Calculated properties

At the HSE06 on r2SCAN geometries level, a Zn atom (bonded to 5 O; 3.07 Å from the defect) at interstitial H (charge -1; as a hydroxyl; nearest metals Zn at 2.3 Å, Zn at 2.4 Å, Ga at 3.0 Å, In at 3.0 Å and Zn at 3.0 Å) in low-density amorphous InGaZnO4 (5.53 g/cm³) (remark: such values missed their lab check; a learned potential made the glass; metals trap two of the electrons, and in HSE06 such forms are almost never as stable as charge +1; includes a lasting rearrangement of the glass) shows a quadrupole coupling C_Q of ⁶⁷Zn of 22.3 MHz.